Simulation summary

compound  symmetry  case  method  onset of the high-absorption region (α ≥ 10/μm) [eV]  reflectivity R(λ = 589 nm) [%]  589 nm refractive index  imaginary part of the refractive index at 589 nm  193 nm refractive index  imaginary part of the refractive index at 193 nm
rhombohedral Al1 Na1 S2  R3m, rhombohedral  in the AgAlS2 lattice  DFT (PBEsol)  3.878  19.11  2.553  0.000  2.537  1.910
monoclinic Cd3 Hg1 S1 Se3  Pm, monoclinic  -  DFT (r2SCAN)  2.315  22.66  2.763  0.361  2.405  1.550